Formula	Space group	Method	Result
Ag6InBi	Pmm2	r2SCAN meta-GGA	mean net atomic charge of Ag from Bader analysis -0.09 e; mean net atomic charge of In from Bader analysis 0.39 e; mean net atomic charge of Bi from Bader analysis 0.14 e
Cs3PuO4(OH)2·H2O	#14	r2SCAN+U	hull distance 0.0 meV/atom; crystal density 5.10 g/cm3
Mg2InGa6	#71	r2SCAN meta-GGA	unscreened Drude ħω_p 5.71 eV; minimum unscreened ħω_p over polarizations 4.89 eV; lowest bulk plasmon energy 13.22 eV; plasmonic quality factor −ε1/ε2 at 633 nm 0.31; opaque-surface solar absorptance α_sol 28 %; luminous transmittance T_lum for a 10 nm thin film 10 %
Ta2Pt3Zn	#123	r2SCAN meta-GGA	ε″ (interband, 0.5 eV) 31; ε″ (interband, 0.75 eV) 30; ε″ (interband, 1 eV) 37; ε″ (interband, 1.25 eV) 37; ε″ (interband, 1.5 eV) 36; ε″ (interband, 2 eV) 27
Hf3Cu2In3	#189	r2SCAN meta-GGA	mean ε2 over 800–2500 nm (interband only, no Drude term) 33
Rb2SrMgH6	#225	r2SCAN meta-GGA	electron DOS effective mass 1.0 m_0; 300 K effective density of conduction-band states NC 2.7e+19 cm^-3; ΔE to next CB 1.75 eV; hole effective mass 2.2 m_0; hole DOS effective mass 14 m_0; effective density of states in the valence band at 300 K 1.3e+21 cm^-3
YPtSn3	#65	r2SCAN meta-GGA	ε″ (interband, 3 eV) 15; ε″ (interband, 5 eV) 8.2
Zr2GaN	#166	r2SCAN meta-GGA	enthalpy of formation -1.23 eV/atom